{"compound": "monoclinic ScTaO4", "space_group": "C2/m", "method": "DFT (PBEsol)", "V/N [Å³/atom]": 13.6}